DFT results

formula; space group; functional; result
AgCu2RuF8; P-1; HSE06; "magnitude of the largest Cu magnetic moment within atomic spheres 0.81 μ_B; magnitude of the largest Ru magnetic moment within atomic spheres 0.68 μ_B"
SrLaCu; Pmma; r2SCAN; calculated band gap E_g 0.0 eV
RbGd2CuSeS3; Cmcm; r2SCAN; "Cu–S nearest-neighbor distance 2.33 Å; Cu–Se nearest-neighbor distance 2.45 Å; Gd–S nearest-neighbor distance 2.75 Å; Rb–Se nearest-neighbor distance 3.28 Å"
V2MoB2; P4/mbm; r2SCAN; "elastic tensor component C11 612 GPa; elastic tensor component C12 117 GPa; elastic tensor component C13 150 GPa; elastic tensor component C33 498 GPa; elastic tensor component C44 202 GPa; elastic tensor component C66 178 GPa"